formula, case, functional, result
HSi3, freestanding sheet, rev-vdW-DF2, lattice parameter a 3.848 Å; separation of the outermost nuclei along the surface normal 10.11 Å
iron dibromide, freestanding sheet, r2SCAN+rVV10, lattice parameter a 3.701 Å; mean NN distance 2.605 Å; separation of the outermost nuclei along the surface normal 2.982 Å